First-principles data

r²SCAN gives RuIrZnSn (F-43m) a 400–700 nm absorption cross section per volume of a sphere in water in the small-particle limit of 16 μm²/μm³ and a 700–1350 nm absorption cross section per volume of a sphere in water in the small-particle limit of 10 μm²/μm³.
r²SCAN gives α-NaCaAlF6 an E_above_hull of 6 meV/atom, an E_coh of 5.16 eV/atom and a theoretical density of 2.98 g/cc.
r²SCAN gives La2Mg3Ag4 (Cmce) a 400–700 nm absorption cross section per volume of a sphere in water in the small-particle limit of 25 μm²/μm³ and a 700–1350 nm absorption cross section per volume of a sphere in water in the small-particle limit of 4.2 μm²/μm³.
HSE06 predicts that Fr2PaF6 (P-3m1, No. 164) has a calculated energy band gap of 3.07 eV.
r2SCAN+rVV10 predicts that ordered Rb1.5K1.5Bi (P3m1, No. 156) has a n(Bi 6p) per atom summed over filled states of 4.7 and a Bi 6p-band center vs. VBM (occupied states) of -0.37 eV.
r²SCAN predicts that YV2Co2 (I4/mmm, No. 139) has a n(Y 4d) per atom summed over filled states of 2.2, a barycentre of the filled part of the Y 4d band referenced to the Fermi energy of -2.29 eV, a n(V 3d) per atom summed over filled states of 4.0, a barycentre of the filled part of the V 3d band referenced to the Fermi energy of -2.14 eV, a n(Co 3d) per atom summed over filled states of 7.9 and a barycentre of the filled part of the Co 3d band referenced to the Fermi energy of -2.46 eV.
r²SCAN predicts that Hf2Mn7 (C2/m) has a calculated energy band gap of 0.00 eV.
r²SCAN predicts that Y5Rh2Te (I4/mcm) has an unscreened free-carrier plasma energy ħω_p of 2.00 eV, a minimum Drude plasma frequency over polarization directions of 1.86 eV, a lowest bulk plasmon energy of 12.44 eV, a solar energy absorption of an opaque layer of 47 %, a luminous transmittance T_lum for a 10 nm thin film of 32 % and a spectral width of the indefinite-permittivity range of 0.00 eV.
r²SCAN predicts that Cu2CdSiTe2S2 (Fmm2, No. 42) has an average partial charge on copper by Bader partitioning of 0.39 e, an average partial charge on cadmium by Bader partitioning of 0.76 e, an average partial charge on silicon by Bader partitioning of 1.75 e, an average partial charge on tellurium by Bader partitioning of -0.50 e and an average partial charge on sulfur by Bader partitioning of -1.14 e.
HSE06 gives Ni3ZnSi2 (P6/mmm, No. 191) a calculated energy band gap of 0.00 eV.
r2SCAN+rVV10 predicts that Sr4GeSe5 (I4, No. 79) has a 11 component of the elastic stiffness tensor in Voigt notation of 100 GPa, a 12 component of the elastic stiffness tensor in Voigt notation of 22.7 GPa, a 13 component of the elastic stiffness tensor in Voigt notation of 14.1 GPa, a 33 component of the elastic stiffness tensor in Voigt notation of 104 GPa, a 44 component of the elastic stiffness tensor in Voigt notation of 11.4 GPa and a 66 component of the elastic stiffness tensor in Voigt notation of 27.4 GPa.
HSE06 predicts that NaCa5O6 (C2/m, No. 12) has a calculated energy gap for one spin direction of 6.19 eV.
r²SCAN gives AgWO4 (P2/c, No. 13) a V_zz at the Ag nucleus of 12.9 ×10²¹ V/m², an asymmetry parameter η of the Ag EFG tensor of 0.15, a V_zz at the W nucleus of 18.5 ×10²¹ V/m² and an asymmetry parameter η of the W EFG tensor of 0.74.
r²SCAN predicts that Sc6P5S (C2/m, No. 12) has an average Bader volume per Sc atom of 10.5 Å3, an average Bader volume per P atom of 27.0 Å3 and an average Bader volume per S atom of 25.3 Å3.
r²SCAN gives Ti2Co3Ge2 (R3m, No. 160) a 400–700 nm absorption cross section per volume of a sphere in water in the small-particle limit of 7.6 μm²/μm³ and a 700–1350 nm absorption cross section per volume of a sphere in water in the small-particle limit of 2.2 μm²/μm³.
r²SCAN predicts that LuFe6Ge6 (P6/mmm) has a volume of 14.1 Å^3/atom.
HSE06 gives MnTiV2O6 (P1, No. 1) a calculated E_g (direct) of 2.34 eV.
r2SCAN shifted to the HSE06 gap gives LiLa2OsO6 (P21/c) a refractive index at 589 nm at 5° to the c axis of 2.30, a refractive index at 589 nm for light polarized at 41° to a of 2.34 and a principal refractive index at 589 nm (27° from b) of 2.40.
r²SCAN gives Ba2Mg4GeSi3 (P-4m2) a ρ × λ (worst axis) of 993 ×10⁻¹⁶ Ω m².
r²SCAN gives Sr2Au3Ge (Pmm2, No. 25) an unscreened free-carrier plasma energy ħω_p of 4.21 eV, a minimum Drude plasma frequency over polarization directions of 3.91 eV, a lowest bulk plasmon energy of 11.33 eV, a plasmonic quality factor −ε_1/ε_2 at 633 nm of 0.22, a solar energy absorption of an opaque layer of 44 % and a luminous transmittance T_lum for a 10 nm thin film of 36 %.
r²SCAN predicts that ZnIn2Ga3 (Cm, No. 8) has a Zn–Ga nearest-neighbor distance of 2.58 angstrom, a Ga–Ga nearest-neighbor distance of 2.65 angstrom, a Zn–In nearest-neighbor distance of 2.85 angstrom and an In–Ga nearest-neighbor distance of 2.87 angstrom.
r²SCAN predicts that Sr5Mg3 (P4/mmm, No. 123) has a reflectance at 450 nm of 55 %, a reflectance at 550 nm of 47 %, a reflectance at 633 nm of 65 % and a reflectance at 650 nm of 68 %.
r2SCAN+rVV10 shifted to the HSE06 gap gives LiHgBr3 (Cmc21, No. 36) a long-wavelength index of refraction of 2.03, an ion-clamped dielectric constant of 4.14, a n(589 nm) of 2.13, a long-wavelength birefringence of 0.157, a birefringence Δn at 589 nm of 0.186 and an Abbe number V_d of 12.
r²SCAN predicts that open-framework Si (Si24) (Cmcm, No. 63) has an E_above_hull of 48 meV/atom, an E_coh of 4.62 eV/atom and a theoretical density of 2.25 g/cc. As measured, it has a density of 2.163 g/cm³ (Si24). As measured, Si (Fd-3m) has a cohesive energy of 450 kJ/mol (heat of vaporisation).